Relaxed structures from a DFT study of Cd on Ga's site next to Mg on Ga's site in GaN (P63mc)

They can include metastable forms and reference structures, such as a clean host or a free molecule. Learned potentials proposed many of the starting structures, and made any amorphous part.

A periodic cell (CdGa148MgN150, net moment 2 μB), relaxed in r2SCAN:
300
Lattice="15.919 0 0 -7.9595 13.7863 0 0 0 15.5531" pbc="T T T"
Ga 0.004 1.841 0.006
Ga 3.184 1.835 0.002
Ga 6.365 1.838 0.005
Ga 9.548 1.845 0.003
Ga -1.593 4.595 0.003
Ga 1.589 4.58 0.007
Ga 4.781 4.588 0.004
Ga 7.964 4.59 0.003
Ga 11.143 4.596 0.002
Ga 3.173 7.301 0.037
Ga -3.185 7.352 0.003
Ga -0.001 7.353 0.005
Ga -4.772 10.113 0.006
Ga -1.608 10.116 0.007
Ga 1.541 10.128 0.037
Ga -6.372 12.865 0
Ga -3.186 12.87 0.002
Ga -0.004 12.877 0.004
N 0 1.837 1.958
N 3.182 1.836 1.955
N 6.364 1.837 1.957
N 9.548 1.841 1.957
N 12.734 1.84 1.953
N -1.593 4.595 1.956
N 1.588 4.588 1.959
N 4.776 4.589 1.958
N 7.96 4.592 1.957
N 11.143 4.596 1.955
N 3.179 7.331 1.99
N 6.369 7.347 1.956
N -3.185 7.353 1.956
N -0.002 7.352 1.96
N 9.552 7.352 1.953
N -4.777 10.111 1.958
N -1.6 10.111 1.959
N 1.57 10.117 1.99
N 4.769 10.107 2.043
N 7.96 10.108 1.953
N -6.369 12.867 1.953
N -3.187 12.868 1.955
N -0.006 12.871 1.958
N 3.179 12.872 1.956
N 6.366 12.87 1.953
Ga 1.59 0.917 2.593
Ga 4.773 0.918 2.594
Ga 7.958 0.922 2.594
Ga 11.142 0.92 2.59
Ga 14.324 0.916 2.591
Ga -0.004 3.672 2.596
Ga 3.183 3.673 2.595
Ga 6.369 3.674 2.594
Ga 9.551 3.677 2.595
Ga 12.733 3.675 2.592
Ga -1.596 6.432 2.594
Ga 1.582 6.423 2.607
Ga 4.784 6.427 2.601
Ga 7.959 6.433 2.59
Ga 11.141 6.433 2.592
Ga -3.19 9.19 2.596
Ga -0.014 9.188 2.607
Ga 3.185 9.192 2.596
Ga 6.359 9.19 2.595
Ga 9.547 9.19 2.591
Ga -4.779 11.949 2.593
Ga 4.77 11.941 2.595
Ga 7.954 11.945 2.586
Ga -1.596 11.95 2.595
Ga 1.59 11.959 2.601
N 1.591 0.919 4.546
N 4.774 0.919 4.547
N 7.958 0.921 4.547
N 11.142 0.923 4.545
N 14.326 0.922 4.545
N -0.002 3.676 4.548
N 3.183 3.674 4.548
N 6.368 3.675 4.547
N 9.552 3.677 4.547
N 12.735 3.677 4.546
N -1.595 6.433 4.547
N 7.962 6.431 4.545
N 11.143 6.433 4.546
N -3.186 9.19 4.549
N 9.553 9.19 4.545
N -4.777 11.949 4.546
N -1.595 11.949 4.548
N 7.959 11.948 4.543
N 1.587 6.429 4.557
N 4.776 6.431 4.554
N -0.007 9.189 4.557
N 3.171 9.184 4.561
N 6.373 9.186 4.559
N 1.589 11.95 4.554
N 4.773 11.956 4.559
Ga -0.001 1.837 5.183
Ga 3.183 1.836 5.186
Ga 6.366 1.838 5.185
Ga 9.551 1.84 5.184
Ga 12.734 1.839 5.182
Ga -1.594 4.595 5.186
Ga 1.591 4.59 5.187
Ga 4.775 4.591 5.185
Ga 7.96 4.595 5.184
Ga 11.143 4.596 5.185
Ga 6.371 7.35 5.183
Ga -3.186 7.352 5.186
Ga -0.005 7.35 5.188
Ga 3.182 7.351 5.19
Ga 9.551 7.352 5.182
Ga -4.778 10.11 5.183
Ga -1.598 10.113 5.187
Ga 1.589 10.11 5.19
Ga 4.772 10.108 5.173
Ga 7.961 10.11 5.181
Ga -6.37 12.867 5.182
Ga -3.186 12.868 5.186
Ga -0.004 12.87 5.185
Ga 3.182 12.873 5.183
Ga 6.368 12.869 5.181
N 0.001 1.839 7.136
N 3.183 1.838 7.139
N 6.366 1.838 7.137
N 9.55 1.84 7.136
N 12.735 1.841 7.135
N -1.592 4.596 7.139
N 1.592 4.592 7.139
N 4.775 4.591 7.136
N 7.96 4.595 7.136
N 11.144 4.596 7.138
N 6.371 7.349 7.134
N -3.184 7.353 7.139
N -0.003 7.352 7.138
N 3.183 7.352 7.146
N 9.553 7.352 7.135
N -4.775 10.111 7.136
N -1.595 10.112 7.139
N 1.59 10.111 7.146
N 4.774 10.11 7.137
N 7.964 10.112 7.134
N -6.367 12.868 7.136
N -3.185 12.868 7.139
N -0.005 12.87 7.136
N 3.181 12.873 7.134
N 6.371 12.871 7.134
Ga 1.591 0.919 7.776
Ga 4.775 0.919 7.777
Ga 7.959 0.922 7.775
Ga 11.143 0.923 7.775
Ga 14.326 0.922 7.772
Ga -0.002 3.676 7.776
Ga 3.184 3.675 7.778
Ga 6.369 3.675 7.775
Ga 9.552 3.677 7.776
Ga 12.735 3.677 7.777
Ga -1.594 6.433 7.779
Ga 1.588 6.43 7.772
Ga 4.78 6.428 7.768
Ga 7.962 6.432 7.775
Ga 11.143 6.434 7.777
Ga -3.186 9.191 7.776
Ga -0.005 9.19 7.772
Ga 3.185 9.192 7.785
Ga 6.371 9.188 7.761
Ga 9.553 9.19 7.772
Ga -4.777 11.949 7.776
Ga 7.96 11.949 7.772
Ga -1.593 11.95 7.778
Ga 1.589 11.955 7.768
Ga 4.775 11.953 7.761
N 1.592 0.92 9.729
N 4.776 0.92 9.73
N 7.96 0.924 9.726
N 11.144 0.927 9.727
N 14.328 0.927 9.723
N -0.001 3.677 9.728
N 3.185 3.676 9.731
N 6.372 3.675 9.726
N 9.554 3.678 9.728
N 12.736 3.679 9.73
N -1.591 6.434 9.733
N 1.584 6.428 9.721
N 4.788 6.424 9.714
N 7.966 6.431 9.727
N 11.146 6.434 9.73
N -3.185 9.19 9.728
N -0.009 9.187 9.721
N 6.384 9.184 9.71
N 9.559 9.188 9.723
N -4.775 11.949 9.729
N -1.592 11.95 9.731
N 7.962 11.95 9.723
N 1.589 11.964 9.714
N 4.778 11.966 9.71
N 3.188 9.194 9.754
Ga 4.807 10.129 10.344
Ga 0.001 1.839 10.366
Ga 3.184 1.838 10.369
Ga 6.368 1.839 10.368
Ga 9.551 1.841 10.368
Ga 12.736 1.841 10.369
Ga -1.591 4.596 10.37
Ga 1.591 4.592 10.37
Ga 4.782 4.59 10.371
Ga 7.962 4.594 10.368
Ga 11.144 4.596 10.368
Ga 3.19 7.326 10.355
Ga 6.371 7.349 10.361
Ga -3.184 7.354 10.37
Ga 0.002 7.354 10.371
Ga 9.554 7.353 10.369
Ga -4.775 10.111 10.366
Ga -1.596 10.112 10.37
Ga 1.572 10.129 10.355
Ga 7.969 10.111 10.36
Ga -6.367 12.868 10.368
Ga -3.185 12.869 10.369
Ga -0.002 12.876 10.371
Ga 3.182 12.873 10.361
Ga 6.373 12.876 10.36
N 0.004 1.84 12.318
N 3.183 1.833 12.322
N 6.365 1.837 12.32
N 9.55 1.845 12.32
N 12.735 1.843 12.322
N -1.593 4.596 12.324
N 1.579 4.564 12.321
N 4.794 4.556 12.321
N 7.964 4.591 12.32
N 11.145 4.597 12.321
N 3.194 7.151 12.27
N 6.372 7.341 12.31
N -3.184 7.352 12.324
N 0.002 7.355 12.327
N 9.555 7.351 12.322
N -4.772 10.113 12.318
N -1.626 10.116 12.321
N 8.007 10.119 12.305
N 1.422 10.221 12.27
N 4.978 10.227 12.26
N -6.363 12.87 12.32
N -3.19 12.87 12.322
N -0.026 12.904 12.321
N 3.175 12.877 12.31
N 6.399 12.905 12.305
Ga 1.592 0.919 12.963
Ga 4.775 0.919 12.961
Ga 7.953 0.936 12.965
Ga 11.139 0.926 12.963
Ga 14.331 0.937 12.968
Ga -0.009 3.668 12.966
Ga 3.186 3.669 12.961
Ga 6.379 3.663 12.965
Ga 9.554 3.678 12.963
Ga 12.732 3.679 12.963
Ga -1.593 6.433 12.964
Ga 1.581 6.4 12.966
Ga 4.795 6.389 12.964
Ga 7.963 6.427 12.963
Ga 11.144 6.431 12.963
Ga -3.196 9.188 12.966
Ga -0.035 9.199 12.966
Cd 3.199 9.2 12.954
Ga 6.428 9.179 12.97
Ga 9.568 9.186 12.968
Ga -4.776 11.949 12.963
Ga -1.597 11.955 12.961
Ga 1.563 11.988 12.964
Ga 4.796 12.007 12.97
Ga 7.963 11.951 12.96
N 1.593 0.92 14.915
N 4.775 0.919 14.915
N 7.956 0.926 14.918
N 11.131 0.941 14.914
N 14.337 0.944 14.915
N -0.004 3.675 14.917
N 3.185 3.673 14.916
N 6.372 3.671 14.918
N 9.554 3.678 14.915
N 12.735 3.681 14.915
N -1.593 6.434 14.917
N 1.577 6.41 14.919
N 4.778 6.423 14.92
N 7.972 6.413 14.914
N 11.147 6.432 14.915
N 6.456 9.141 14.881
N -3.187 9.189 14.917
N -0.029 9.191 14.919
N 9.577 9.188 14.915
N -4.775 11.949 14.915
N 7.96 11.949 14.912
N -1.595 11.951 14.916
N 1.584 11.957 14.92
N 4.777 12.05 14.881
N 3.097 9.141 15.129
Ga 6.382 7.356 15.546
Mg 4.826 10.139 15.546
Ga 7.968 10.098 15.546
Ga 3.194 12.879 15.546
Ga 6.361 12.881 15.546
Ga 12.733 1.84 15.551
Ga 9.552 7.351 15.551

A periodic cell (CdGa148MgN150, charge -1, net moment 1 μB), relaxed in r2SCAN:
300
Lattice="15.919 0 0 -7.9595 13.7863 0 0 0 15.5531" pbc="T T T"
Cd 0.043 1.813 0.004
Ga 6.385 1.838 0.003
Ga 9.541 1.839 0.004
Ga 12.707 1.828 0.006
Ga -1.597 4.624 0.006
Ga 1.609 4.63 0.002
Ga 4.776 4.596 0
Ga 7.96 4.597 0.002
Ga 11.144 4.594 0.003
Ga -3.19 7.36 0.004
Ga 0.002 7.356 -0.001
Ga 3.194 7.363 0.003
Ga 6.37 7.351 0.001
Ga 9.55 7.351 0.002
Ga -4.768 10.094 0.003
Ga -1.592 10.11 -0.001
Ga 1.592 10.109 0
Ga 4.771 10.095 0.003
Ga 7.959 10.108 0
Ga 6.345 12.834 0.002
Ga 0 12.866 -0.001
Ga 3.182 12.863 -0.001
N 3.266 1.887 1.913
N -6.369 12.77 1.913
N -3.184 12.867 1.947
N 6.391 1.841 1.954
N 9.546 1.841 1.957
N 12.701 1.84 1.961
N -1.611 4.623 1.961
N 1.59 4.606 1.961
N 4.785 4.616 1.952
N 7.961 4.598 1.954
N 11.139 4.597 1.957
N 9.549 7.349 1.954
N -3.19 7.356 1.957
N -0.001 7.357 1.956
N 3.186 7.358 1.957
N 6.368 7.352 1.954
N -4.767 10.087 1.954
N -1.592 10.11 1.954
N 1.591 10.11 1.954
N 4.771 10.104 1.958
N 7.946 10.091 1.952
N 0 12.866 1.954
N 3.179 12.865 1.956
N 6.357 12.863 1.961
N -0.111 1.902 2.161
Mg 1.626 0.899 2.571
Ga 4.776 0.934 2.577
Ga 7.96 0.918 2.596
Ga 11.126 0.916 2.599
Ga 14.274 0.909 2.637
Ga -0.018 3.726 2.637
Ga 3.192 3.669 2.58
Ga 6.364 3.677 2.587
Ga 9.548 3.677 2.594
Ga 12.732 3.677 2.597
Ga -1.598 6.449 2.599
Ga 1.595 6.438 2.595
Ga 4.778 6.438 2.594
Ga 7.958 6.434 2.592
Ga 11.14 6.435 2.594
Ga -3.183 9.19 2.596
Ga -0.001 9.194 2.592
Ga 3.181 9.192 2.596
Ga 6.364 9.186 2.594
Ga 9.548 9.192 2.587
Ga -4.789 11.94 2.577
Ga 1.588 11.947 2.592
Ga 4.773 11.942 2.595
Ga 7.969 11.943 2.58
Ga -1.599 11.952 2.587
N 4.773 0.922 4.541
N 7.956 0.918 4.549
N 3.182 3.684 4.546
N 6.366 3.678 4.543
N 9.548 3.677 4.548
N 4.775 6.438 4.548
N 7.957 6.434 4.547
N 11.141 6.435 4.548
N -3.185 9.193 4.549
N -0.003 9.194 4.547
N 3.18 9.193 4.549
N 6.363 9.189 4.548
N 9.549 9.19 4.543
N -4.78 11.948 4.541
N -1.595 11.949 4.543
N 1.587 11.948 4.547
N 7.952 11.945 4.545
N 1.58 0.925 4.623
N 11.132 0.919 4.553
N 14.298 0.91 4.589
N -0.008 3.705 4.589
N 12.731 3.678 4.554
N -1.598 6.443 4.553
N 1.591 6.442 4.55
N 4.768 11.944 4.55
Ga -0.002 1.839 5.183
Ga 3.168 1.838 5.18
Ga 6.359 1.838 5.179
Ga 9.543 1.839 5.188
Ga 12.72 1.84 5.202
Ga -1.602 4.607 5.202
Ga 1.597 4.602 5.194
Ga 4.772 4.595 5.179
Ga 7.955 4.596 5.183
Ga 11.139 4.597 5.186
Ga -3.189 7.358 5.188
Ga -0.002 7.356 5.187
Ga 3.183 7.355 5.186
Ga 6.366 7.353 5.185
Ga 9.548 7.355 5.183
Ga -4.78 10.116 5.179
Ga -1.595 10.114 5.183
Ga 1.588 10.111 5.186
Ga 4.773 10.108 5.186
Ga 7.957 10.113 5.179
Ga -6.375 12.88 5.18
Ga -3.193 12.872 5.172
Ga -0.006 12.867 5.183
Ga 3.179 12.866 5.187
Ga 6.364 12.858 5.193
N 3.188 1.844 7.145
N 6.368 1.84 7.134
N 9.548 1.84 7.141
N 1.592 4.6 7.147
N 4.777 4.599 7.134
N 7.958 4.596 7.137
N 11.139 4.597 7.14
N -3.187 7.354 7.141
N -0.002 7.356 7.14
N 3.183 7.355 7.139
N 6.367 7.352 7.139
N 9.549 7.352 7.137
N -4.777 10.108 7.134
N -1.593 10.111 7.137
N 1.59 10.111 7.14
N 4.773 10.109 7.139
N 7.957 10.106 7.134
N -6.371 12.86 7.145
N -3.185 12.867 7.13
N -0.002 12.867 7.137
N 3.18 12.867 7.14
N 6.363 12.864 7.147
N -0.014 1.846 7.151
N 12.725 1.841 7.153
N -1.6 4.602 7.153
Ga 1.586 0.922 7.762
Ga 4.775 0.919 7.769
Ga 7.956 0.919 7.775
Ga 11.137 0.918 7.781
Ga 14.325 0.921 7.781
Ga -0.003 3.677 7.781
Ga 3.186 3.678 7.773
Ga 6.366 3.677 7.773
Ga 9.549 3.677 7.778
Ga 12.729 3.679 7.783
Ga -1.594 6.439 7.781
Ga 1.591 6.437 7.778
Ga 4.775 6.434 7.775
Ga 7.958 6.434 7.776
Ga 11.14 6.435 7.778
Ga -3.186 9.193 7.775
Ga -0.002 9.193 7.778
Ga 3.182 9.191 7.778
Ga 6.367 9.191 7.775
Ga 9.55 9.191 7.773
Ga -4.777 11.948 7.769
Ga -1.596 11.95 7.773
Ga 1.589 11.948 7.778
Ga 4.772 11.947 7.778
Ga 7.959 11.944 7.773
N 1.592 0.918 9.723
N 4.782 0.916 9.72
N 7.961 0.918 9.727
N 11.14 0.917 9.732
N 14.326 0.918 9.736
N 0 3.677 9.736
N 3.188 3.681 9.723
N 6.369 3.677 9.726
N 9.551 3.677 9.731
N 12.732 3.678 9.732
N -1.592 6.437 9.732
N 1.592 6.439 9.728
N 4.776 6.435 9.728
N 7.96 6.433 9.729
N 11.143 6.433 9.731
N -3.183 9.189 9.727
N 0 9.191 9.731
N 3.183 9.191 9.73
N 6.366 9.189 9.728
N 9.551 9.188 9.726
N -4.77 11.943 9.72
N -1.59 11.947 9.726
N 1.591 11.947 9.731
N 4.771 11.945 9.728
N 7.957 11.941 9.723
Ga 0.003 1.836 10.379
Ga 3.189 1.839 10.351
Ga 6.369 1.838 10.364
Ga 9.55 1.838 10.37
Ga 12.733 1.838 10.368
Ga -1.593 4.596 10.368
Ga 1.596 4.598 10.362
Ga 4.778 4.596 10.368
Ga 7.959 4.595 10.369
Ga 11.143 4.595 10.374
Ga -3.184 7.353 10.37
Ga 0 7.353 10.373
Ga 3.185 7.353 10.369
Ga 6.367 7.352 10.369
Ga 9.551 7.352 10.369
Ga -4.776 10.108 10.364
Ga -1.593 10.11 10.368
Ga 1.591 10.11 10.371
Ga 4.775 10.108 10.369
Ga 7.96 10.107 10.368
Ga -6.367 12.861 10.352
Ga -3.183 12.866 10.363
Ga -0.001 12.867 10.368
Ga 3.183 12.866 10.373
Ga 6.367 12.861 10.362
N 0.009 1.832 12.341
N 3.205 1.846 12.293
N 6.377 1.84 12.313
N 9.552 1.839 12.32
N 12.728 1.841 12.314
N -1.599 4.599 12.314
N 1.604 4.604 12.305
N 4.783 4.598 12.317
N 7.962 4.595 12.321
N 11.144 4.595 12.326
N 9.552 7.35 12.321
N -3.184 7.351 12.32
N 0.001 7.352 12.324
N 3.188 7.354 12.319
N 6.37 7.351 12.32
N -4.773 10.099 12.313
N -1.591 10.108 12.32
N 1.592 10.109 12.323
N 4.776 10.105 12.319
N 7.96 10.101 12.317
N -6.364 12.844 12.293
N -3.18 12.865 12.312
N 0.002 12.866 12.32
N 3.185 12.866 12.324
N 6.366 12.852 12.305
Ga 1.632 0.895 12.94
Ga 4.785 0.919 12.954
Ga 7.962 0.919 12.96
Ga 11.143 0.919 12.966
Ga 14.316 0.903 12.954
Ga 0.008 3.694 12.954
Ga 3.187 3.676 12.953
Ga 6.369 3.675 12.961
Ga 9.552 3.675 12.964
Ga 12.739 3.673 12.967
Ga -1.592 6.433 12.966
Ga 1.597 6.434 12.965
Ga 4.777 6.433 12.961
Ga 7.96 6.433 12.961
Ga 11.144 6.433 12.964
Ga -3.183 9.188 12.96
Ga 0 9.19 12.963
Ga 3.185 9.19 12.962
Ga 6.369 9.189 12.961
Ga 9.553 9.189 12.961
Ga -4.771 11.94 12.954
Ga -1.592 11.948 12.961
Ga 1.592 11.947 12.963
Ga 4.777 11.943 12.965
Ga 7.961 11.945 12.953
N 1.798 0.799 14.834
N 14.155 0.811 14.863
N 4.832 0.911 14.895
N 7.967 0.916 14.91
N 11.109 0.915 14.915
N 3.189 3.687 14.9
N 6.372 3.678 14.913
N 9.551 3.677 14.917
N 12.736 3.675 14.921
N 0.007 3.879 14.863
N 4.78 6.437 14.913
N 7.96 6.432 14.913
N 11.141 6.433 14.917
N -1.606 6.464 14.915
N 1.611 6.471 14.915
N -3.178 9.186 14.91
N 0.001 9.195 14.915
N 3.182 9.191 14.913
N 6.367 9.184 14.913
N 9.552 9.185 14.913
N -4.741 11.903 14.895
N -1.584 11.943 14.911
N 1.589 11.945 14.915
N 4.752 11.912 14.915
N 7.952 11.938 14.9
Ga 3.239 1.836 15.548
Ga -6.338 12.819 15.548
Ga -3.182 12.865 15.544

A periodic cell (CdGa148MgN150, charge -2), relaxed in r2SCAN:
300
Lattice="15.919 0 0 -7.9595 13.7863 0 0 0 15.5531" pbc="T T T"
Cd 0.016 1.828 0.039
Ga 3.224 1.829 0.003
Ga 6.38 1.837 0.005
Ga 9.541 1.839 0.004
Ga 4.769 4.593 0.002
Ga 7.958 4.597 0.003
Ga 11.147 4.593 0.001
Ga -3.19 7.361 0.004
Ga 3.191 7.361 0.004
Ga 6.368 7.352 0.002
Ga 9.549 7.353 0.003
Ga -4.768 10.099 0.005
Ga -1.592 10.109 0
Ga 1.593 10.109 0
Ga 4.772 10.1 0.004
Ga 7.958 10.116 0.002
Ga -6.34 12.836 0.003
Ga 0 12.868 0
N 3.269 1.882 1.92
N -6.363 12.771 1.92
N 6.394 1.84 1.956
N 9.546 1.84 1.957
N 12.703 1.838 1.955
N -1.608 4.623 1.955
N 1.59 4.604 1.956
N 4.785 4.614 1.954
N 7.961 4.598 1.955
N 11.14 4.597 1.956
N -3.189 7.356 1.957
N 0 7.357 1.954
N 3.186 7.358 1.958
N 6.368 7.352 1.955
N 9.549 7.35 1.955
N -4.764 10.086 1.956
N -1.59 10.109 1.955
N 1.592 10.11 1.954
N 4.772 10.105 1.958
N 7.948 10.092 1.954
N -3.181 12.865 1.95
N 0.002 12.866 1.955
N 3.18 12.865 1.954
N 6.359 12.864 1.956
N -0.071 1.879 2.19
Mg 1.609 0.909 2.603
Ga 4.775 0.934 2.58
Ga 7.963 0.918 2.595
Ga 11.136 0.92 2.592
Ga 14.313 0.93 2.621
Ga -0.017 3.682 2.621
Ga 3.185 3.664 2.578
Ga 6.363 3.676 2.587
Ga 9.551 3.677 2.591
Ga 12.743 3.672 2.585
Ga -1.596 6.439 2.592
Ga 1.592 6.428 2.59
Ga 4.776 6.436 2.592
Ga 7.958 6.434 2.592
Ga 11.143 6.433 2.591
Ga -3.182 9.188 2.595
Ga 0 9.19 2.59
Ga 3.183 9.191 2.595
Ga 6.366 9.189 2.592
Ga 9.549 9.195 2.587
Ga -4.789 11.941 2.58
Ga 1.592 11.948 2.59
Ga -1.598 11.951 2.588
Ga 4.781 11.95 2.59
Ga 7.971 11.953 2.578
N 4.783 0.92 4.546
N 11.133 0.918 4.55
N 3.185 3.68 4.547
N 6.369 3.678 4.545
N 9.549 3.677 4.547
N 12.733 3.677 4.549
N -1.596 6.443 4.55
N 1.594 6.441 4.548
N 4.777 6.437 4.548
N 7.959 6.434 4.547
N 11.141 6.435 4.547
N 0 9.193 4.546
N 3.181 9.192 4.549
N 6.365 9.188 4.548
N 9.551 9.189 4.545
N -4.773 11.941 4.546
N -1.591 11.947 4.545
N 1.59 11.947 4.546
N 4.77 11.942 4.548
N 7.956 11.945 4.547
N 7.96 0.917 4.55
N 14.296 0.905 4.59
N -0.004 3.71 4.59
N -3.182 9.191 4.55
N 1.608 0.91 4.654
Ga 0.01 1.832 5.147
Ga 3.175 1.832 5.19
Ga 6.364 1.837 5.18
Ga 9.548 1.838 5.184
Ga 12.729 1.837 5.194
Ga -1.595 4.601 5.194
Ga 1.595 4.597 5.19
Ga 4.771 4.593 5.178
Ga 7.957 4.595 5.182
Ga 11.144 4.595 5.18
Ga -3.185 7.355 5.184
Ga 0 7.352 5.182
Ga 3.183 7.353 5.183
Ga 6.367 7.353 5.185
Ga 9.55 7.355 5.182
Ga -4.777 10.114 5.18
Ga -1.593 10.112 5.182
Ga 1.59 10.111 5.184
Ga 4.775 10.11 5.183
Ga 7.959 10.115 5.178
Ga -6.367 12.877 5.19
Ga -3.19 12.87 5.174
Ga -0.002 12.867 5.182
Ga 3.184 12.867 5.182
Ga 6.367 12.863 5.19
N -0.011 1.844 7.138
N 6.372 1.84 7.136
N 9.549 1.84 7.139
N 12.725 1.841 7.149
N -1.6 4.603 7.149
N 1.596 4.601 7.147
N 4.78 4.6 7.135
N 7.959 4.597 7.137
N 11.138 4.598 7.135
N -3.187 7.354 7.139
N -0.001 7.356 7.137
N 3.185 7.355 7.138
N 6.368 7.352 7.139
N 9.55 7.352 7.137
N -4.775 10.105 7.136
N -1.591 10.11 7.138
N 1.591 10.11 7.139
N 4.774 10.108 7.138
N 7.958 10.103 7.135
N -3.182 12.866 7.134
N 0 12.866 7.138
N 3.181 12.866 7.137
N 6.365 12.86 7.147
N 3.198 1.846 7.156
N -6.367 12.851 7.156
Ga 1.587 0.922 7.751
Ga 4.777 0.919 7.775
Ga 7.958 0.92 7.775
Ga 11.14 0.918 7.777
Ga 14.33 0.923 7.769
Ga -0.002 3.672 7.769
Ga 3.188 3.678 7.775
Ga 6.366 3.677 7.774
Ga 9.55 3.677 7.776
Ga 12.731 3.679 7.776
Ga -1.593 6.437 7.777
Ga 1.592 6.435 7.776
Ga 4.776 6.433 7.775
Ga 7.959 6.434 7.776
Ga 11.142 6.434 7.776
Ga -3.185 9.191 7.775
Ga -0.001 9.191 7.777
Ga 3.184 9.191 7.777
Ga 6.368 9.191 7.775
Ga 9.55 9.191 7.774
Ga -4.775 11.946 7.775
Ga -1.594 11.949 7.774
Ga 1.591 11.948 7.777
Ga 4.774 11.947 7.776
Ga 7.96 11.943 7.775
N 1.592 0.919 9.716
N 4.783 0.915 9.725
N 7.96 0.918 9.728
N 11.137 0.916 9.727
N 14.325 0.918 9.726
N -0.001 3.678 9.726
N 3.19 3.682 9.723
N 6.369 3.677 9.727
N 9.55 3.677 9.729
N 12.729 3.68 9.723
N -1.592 6.44 9.727
N 1.592 6.441 9.725
N 4.776 6.435 9.728
N 7.959 6.433 9.73
N 11.142 6.434 9.729
N -3.183 9.19 9.728
N 0 9.192 9.731
N 3.183 9.191 9.729
N 6.367 9.189 9.728
N 9.551 9.189 9.727
N -4.769 11.943 9.725
N -1.59 11.947 9.728
N 1.591 11.947 9.731
N 4.769 11.944 9.725
N 7.957 11.94 9.723
Ga 0.003 1.836 10.374
Ga 3.185 1.839 10.353
Ga 6.368 1.838 10.368
Ga 9.551 1.838 10.37
Ga 12.733 1.84 10.36
Ga -1.595 4.596 10.36
Ga 1.595 4.597 10.358
Ga 4.776 4.595 10.37
Ga 7.959 4.595 10.371
Ga 11.143 4.595 10.373
Ga -3.184 7.353 10.37
Ga 0 7.352 10.372
Ga 3.183 7.352 10.37
Ga 6.367 7.353 10.37
Ga 9.552 7.353 10.371
Ga -4.776 10.109 10.368
Ga -1.592 10.11 10.37
Ga 1.592 10.11 10.371
Ga 4.776 10.11 10.37
Ga 7.959 10.11 10.37
Ga -6.368 12.865 10.353
Ga -3.184 12.867 10.369
Ga -0.001 12.867 10.37
Ga 3.184 12.867 10.372
Ga 6.367 12.864 10.358
N 0.003 1.836 12.327
N 3.201 1.846 12.293
N 6.374 1.841 12.316
N 9.549 1.84 12.319
N 12.72 1.846 12.298
N -1.607 4.604 12.298
N 1.605 4.606 12.295
N 4.782 4.599 12.319
N 7.96 4.596 12.322
N 11.139 4.597 12.323
N -3.187 7.354 12.319
N 0 7.352 12.323
N 3.187 7.355 12.319
N 6.368 7.352 12.321
N 9.551 7.352 12.322
N -4.775 10.102 12.316
N -1.591 10.109 12.321
N 1.592 10.11 12.323
N 4.775 10.106 12.319
N 7.96 10.103 12.319
N -6.366 12.848 12.293
N -3.181 12.865 12.316
N 0.001 12.867 12.321
N 3.184 12.867 12.323
N 6.365 12.85 12.295
Ga 14.309 0.907 12.95
Ga 0.001 3.698 12.95
Ga 1.618 0.904 12.955
Ga 4.777 0.921 12.96
Ga 7.96 0.92 12.963
Ga 11.145 0.922 12.966
Ga 3.18 3.674 12.955
Ga 6.367 3.675 12.964
Ga 9.552 3.676 12.964
Ga 12.739 3.674 12.961
Ga -1.594 6.43 12.966
Ga 1.595 6.429 12.967
Ga 4.775 6.433 12.964
Ga 7.959 6.433 12.963
Ga 11.144 6.433 12.964
Ga -3.185 9.19 12.963
Ga 0 9.189 12.965
Ga 3.185 9.19 12.964
Ga 6.368 9.191 12.964
Ga 9.552 9.192 12.964
Ga -4.777 11.945 12.96
Ga -1.594 11.949 12.964
Ga 1.594 11.949 12.965
Ga 4.781 11.948 12.967
Ga 7.96 11.952 12.955
N 1.795 0.802 14.837
N 14.14 0.811 14.833
N 0 3.892 14.833
N 4.83 0.912 14.899
N 7.963 0.917 14.912
N 11.101 0.917 14.912
N 3.187 3.685 14.9
N 6.371 3.679 14.915
N 9.548 3.679 14.916
N 12.733 3.678 14.913
N 4.78 6.437 14.914
N 7.959 6.433 14.914
N 11.139 6.435 14.916
N -1.611 6.47 14.912
N 1.612 6.471 14.914
N -3.18 9.188 14.912
N 0.001 9.195 14.915
N 3.183 9.191 14.914
N 6.367 9.185 14.914
N 9.551 9.186 14.915
N -4.743 11.904 14.899
N -1.584 11.943 14.914
N 1.589 11.945 14.915
N 4.753 11.912 14.914
N 7.953 11.941 14.9
Ga 1.592 4.617 15.549
Ga 0 7.351 15.549
Ga -3.185 12.868 15.546
Ga 3.185 12.867 15.549
Ga 6.349 12.856 15.549
Ga 12.715 1.823 15.55
Ga -1.59 4.62 15.55
